{"compound": "CsClF2", "space_group": "Pnnm", "method": "DFT (r2SCAN)", "mean net atomic charge of Cs from Bader analysis [e]": 0.94, "mean net atomic charge of Cl from Bader analysis [e]": 0.26, "mean net atomic charge of F from Bader analysis [e]": -0.60}
{"compound": "AgAuIn2S4", "space_group": "I-42m", "method": "r²SCAN+rVV10", "DOS effective mass m_d* of the conduction band [m₀]": 0.057, "effective conduction band density of states (300 K) [per cm³]": 3.5e+17, "energy separation between the two lowest conduction bands [eV]": 2.55, "valence-band hole effective mass [m₀]": 0.79, "hole DOS effective mass [m₀]": 1.5, "hole effective density of states (Nv) at room temperature [per cm³]": 4.5e+19}
{"compound": "Cs4InBr5", "space_group": "I4", "method": "r²SCAN+rVV10", "unsigned quadrupole coupling constant (QCC) of In [MHz]": 166, "highest-frequency In NQR line [MHz]": 27.6}
{"compound": "Sc5Si3", "space_group": "I4/mcm", "method": "DFT (r2SCAN)", "net magnetic moment μ [Bohr magnetons per atom]": 0.14}
{"compound": "Ti2CuIn", "space_group": "I4/mmm", "method": "DFT (r2SCAN)", "heat of formation [eV per atom]": -0.19}
{"compound": "Zr2PtZn16", "space_group": "R3m", "method": "DFT (r2SCAN)", "heat of formation [eV per atom]": -0.26}
{"compound": "Hf2ZrCo9", "space_group": "R-3m", "method": "DFT (r2SCAN)", "heat of formation [eV per atom]": -0.19}
{"compound": "Li3Ca2NpS6", "space_group": "C2/m", "method": "DFT (r2SCAN)", "DOS effective mass m_d* of the conduction band [m₀]": 8.4, "effective conduction band density of states (300 K) [per cm³]": 6.1e+20, "energy difference from the first conduction band to the next with the same spin [eV]": 0.00, "valence-band hole effective mass [m₀]": 6.0, "hole DOS effective mass [m₀]": 7.3, "hole effective density of states (Nv) at room temperature [per cm³]": 5e+20}